Simulation summary

We ran r2SCAN ΔSCF on r2SCAN+rVV10 geometries on a surface Al atom (bonded to 3 N, and to F of the adsorbate; 0.1 Å below the adsorbate-free surface's top heavy atom) beside reacted hexafluoroacetylacetone (enol) (split into C5H2F5O2 (on Al and N) and F (on Al)) on bare AlN(10-10) surface (at a coverage of 1.08/nm²) (remark: its lab check passed, but had no case like this; other products may be lower) and found that its Al 2p3/2 BE shift from the substrate signal is 0.90 eV, its initial-state contribution to the substrate-referenced aluminum 2p3/2 binding-energy shift is 0.66 eV and its screening component of the substrate-referenced aluminum 2p3/2 binding-energy shift is 0.24 eV.